Within PBEsol, a neutral vacancy on the Ni sublattice (V_Ni) in HMnNiO₃ (Cmc2₁) (24-atom cell, from the pure elements) (remark: doubtful) is found to have an E_f of 0.6 eV. Within PET-OMat-S (machine-learned potential), the Fe-Pt-Pd compound Fe₅PtPd₄ (P4/mmm) is found to have a mean atomic volume of 14 Å^3/atom. Within PET-OMat-S (machine-learned potential), the magnesium tantalum germanide MgTaGe (P4/nmm) is found to have a lowest zone-center optical phonon frequency (negative if imaginary) of 117.3 1/cm. Within r2SCAN+D3(BJ), a neutral vacancy on the S sublattice (V_S) (site 1 of 3) in ordered SnS₀.₇₅Se₀.₅Te₀.₇₅ (P3m1) (36-atom cell, from the pure elements) (remark: doubtful: a reported test of magnetic order or of stability may not show what is said of it) is found to have an E_f of 0.9 eV. Within HSEsol, the (0001) face of Nb-Mo compound Nb₂Mo₃ (R3̄m) (9.2 Å film) is found to have a calculated band gap of 0.0 eV. Within SG4, the (11-20) surface of Sr2CuO2Br (R-3m) (6.0 Å film) is found to have an E_vac − E_VBM of 3.0 eV. the Y-Au-Cu-Zn compound Y₄AuCu₂Zn (R3̄m) was studied in r2SCAN, where its lattice parameter along the a axis equals 4.972 Å, its unit cell dimension c equals 24.51 Å, its ρ equals 7.072 g/cm^3, its average nearest-neighbor distance equals 2.997 Å and its shortest interatomic distance equals 2.946 Å. A neutral He interstitial in CrPd9Au2 (P4/mmm) (24-atom cell, from the pure elements) was studied in SevenNet-l3i5 (machine-learned potential) (remark: not the ground state), where its E_f equals 1.9 eV. A neutral interstitial H atom (Hᵢ) in Mg-Sc-Pd compound Mg₂ScPd₃ (P4/mmm) (24-atom cell, from the pure elements) was studied in r2SCAN+SOC, where its E_f equals -0.1 eV. Within LDA, Y6ScInN8 (P2/m) is found to have a calculated largest eigenvalue gap in the neighborhood of the Fermi level of 0.377 eV and a calculated energy separation between the highest filled and lowest empty states of 0.377 eV. MgYZn2In (F222) was studied in MACE-MPA-0 (machine-learned potential), where its shear modulus (VRH average) equals 31.10 GPa, its Hill-averaged Young's modulus equals 80.41 GPa, its frequency of the highest optical mode at Γ in the computed cell equals 270.5 1/cm, its isotropic Poisson ratio (VRH) equals 0.293, its longitudinal wave speed cL in a polycrystal equals 4.359 km/s and its isotropic aggregate VS equals 2.359 km/s. Within HSE06, the (001) face of Nb-W-Mo compound NbW₆Mo₅ (Immm) (6.7 Å film) is found to have an electronic density of states near the Fermi level (within about 0.2 eV) of 0.718 states/eV per atom. Within PBEsol, the Mg-Ce-Pt-Ni compound Mg₄Ce₂PtNi (Pm) is found to have a lattice parameter along the a axis of 4.078 Å, a length of lattice vector b of 8.356 Å, a unit cell dimension c of 5.373 Å, a ρ of 6.191 g/cm^3, an average nearest-neighbor distance of 2.773 Å and a Ni–neighbour distance averaged over the 9 closest atoms of 2.787 Å. Within LDA, a Pb dopant on a Ga site (Pb_Ga) in vanadium gallium carbide V₂GaC (P6₃/mmc) (1 in 8) (remark: doubtful: it includes the strain energy of another functional's geometry) is found to have a ΔE_sub of 1.6 eV. FInSe (C2/m) was studied in HSEsol, where its calculated band gap equals 2.1 eV. Within LDA, a Ba₂H₂Te(100) slab (I4/mmm) (13.0 Å film) is found to have a calculated minimum direct band gap of 0.644 eV.